| crystal | system | functional | remark | energy of the transition state less that on the clean surface, both relative to the gas [eV] |
|---|---|---|---|---|
| reaction MoCp2Cl2* → Mo(cyclo[CCHCHCHCH])CpCl2* + H* on Mo(110) precovered with 11.4 Si per nm² | simulation cell of 1.75 nm² in the surface plane | optB88-vdW//rev-vdW-DF2 | the same calculation in rev-vdW-DF2 missed its lab check on clean surfaces' barriers; the surface itself rearranges; it binds differently on the clean surface | 2.10 |
| AlCl3* → AlCl2* + Cl* on the Al-terminated RuAl(100) surface with 1.9 PF3/nm² preadsorbed | simulation cell of 1.07 nm² in the surface plane | r2SCAN+rVV10//rev-vdW-DF2 | the same calculation in rev-vdW-DF2 missed its lab check on clean surfaces' barriers; the clean surface's value is doubtful | -0.08 |
| HCHO(ads) → HCO(ads) + H(ads) on MeCp-covered Rh(111) (1.9 MeCp/nm²) | simulation cell of 1.57 nm² in the surface plane | r2SCAN+rVV10//rev-vdW-DF2 | the same calculation in rev-vdW-DF2 missed its lab check on clean surfaces' barriers; the slab's lower magnetic state isn't used; the clean surface's cell may differ in width | -0.02 |
| the reaction Ru(C2H5)Cp(CO)2* → Ru(CH3CH)Cp(CO)2* + H* on Ru(10-15) precovered with 11.8 H per nm² | 1.69 nm² cell | optB88-vdW//rev-vdW-DF2 | the same calculation in rev-vdW-DF2 missed its lab check on clean surfaces' barriers; it binds differently on the clean surface | 0.90 |
| reaction Pt(CH3)3(Cp)* → Pt(CH2)(CH3)2(Cp)* + H* on Si-terminated PtSi(011) (axes b < a < c) precovered with 15.8 Si per nm² | simulation cell of 1.58 nm² in the surface plane | rev-vdW-DF2 | this method missed its lab check on clean surfaces' barriers; the search may have missed a lower arrangement of the layer; it binds differently on the clean surface | 0.86 |
| surface reaction MoBr4* + Si* ⟶ MoBr3* + SiBr* over Si-terminated tetragonal MoSi2(112) with 16.9 nm⁻² of preadsorbed Si | simulation cell of 1.24 nm² in the surface plane | rev-vdW-DF2 | this method missed its lab check on clean surfaces' barriers; the layer has a lower arrangement that the search missed; the surface itself rearranges; the layer rearranges into a lower form than its reference; the clean surface's value is doubtful | -0.61 |
| the reaction CO2* → CO* + O* on Ir(211) precovered with 5.5 O per nm² | 1.09 nm² cell | r2SCAN+rVV10//rev-vdW-DF2 | the same calculation in rev-vdW-DF2 missed its lab check on clean surfaces' barriers; it binds differently on the clean surface | 0.75 |
| the reaction SiH3Cl* → SiH2Cl* + H* on Co/Si-terminated CoSi(100) precovered with 3.4 CO per nm² | 1.17 nm² cell | r2SCAN+rVV10//rev-vdW-DF2 | the same calculation in rev-vdW-DF2 missed its lab check on clean surfaces' barriers; the slab's lower magnetic state isn't used; the clean surface's value is doubtful | -0.13 |